First-principles data

FePt2Ni4 in R-3m, -2.4% biaxial strain parallel to (0001) / EAM (force field) / volume: 11.6 Å³/atom
cesium lead trifluoride in Amm2 / LDA (remark: doubtful: it includes the strain energy of another functional's geometry) / formation energy: -2.65 eV/atom
ordered Sc0.8Al0.1In0.1N in R-3m, P = 12 GPa / HSE06 / calculated band gap: 1.07 eV
ordered In0.6Ga0.4Sb in R3m, +1.5% equibiaxial strain in (0001), other strain components zero / MACE-MPA-0 (machine-learned potential) / energy relative to the unstrained cell: 4.811 meV/atom / mean in-plane stress, positive in tension: 1.477 GPa
ScGa3Al4N8 in Cm / MACE-MPA-0 (machine-learned potential) / bulk modulus: 166 GPa
ordered Sn0.5Ge0.5C4 in R3m / SevenNet-0 (machine-learned potential) / lowest optical phonon at the zone centre (negative if imaginary): 75.45 cm⁻¹
ordered Cd0.25Zn0.75O in P3m1 / MACE-MPA-0 (machine-learned potential) / lowest optical phonon at the zone centre (negative if imaginary): 47.26 cm⁻¹
Mn2NAs in P-6m2 / SevenNet-l3i5 (machine-learned potential) / volume: 11.1 Å³/atom
SnTi2O6 in C222 / rigid-ion Morse (force field) (remark: without LO-TO splitting) / highest zone-center phonon frequency: 947 cm-1
NbWS3Se in P3m1 / GFN1-xTB (tight binding) (remark: doubtful: it relaxed to a cell whose proportions differ from the given one's by over 8%) / lowest optical phonon at the zone centre (negative if imaginary): 12.64 cm⁻¹
monoclinic Nb6C5, -2.4% axial strain in the [100] direction / PBE / density of states within about 0.4 eV of the Fermi level: 0.354 states/eV per atom / energy relative to the unstrained cell: 8.739 meV/atom / uniaxial stress, positive in tension: -9.346 GPa
Cu2O in Pn-3m, +4.5% biaxial strain in the (001) plane, other dimensions held / rigid-ion Morse (force field) / energy relative to the unstrained cell: 30.71 meV/atom / mean in-plane stress, positive in tension: 7.427 GPa
silver(I) selenide in Fm-3m, -2.4% biaxial strain parallel to (001) / PET-OMAD-S (machine-learned potential) / energy relative to the unstrained cell: -1.198 meV/atom / mean in-plane stress, positive in tension: 0.203 GPa
ordered As2S1.5Se1.5, two-dimensional structure / PBE (remark: doubtful) / ionization energy: 5.24 eV
ordered InP0.625As0.375 in Pm / PBE / lattice constant a: 6.996 Å / lattice constant b: 8.532 Å / lattice constant c: 7.386 Å / density: 4.890 g/cm³ / mean distance to the nearest neighbour: 2.596 Å / β of the conventional cell: 90.01 °
BaCaNI in Pmm2 / PET-OMAD-S (machine-learned potential) (remark: without LO-TO splitting) / highest zone-center phonon frequency: 415 cm-1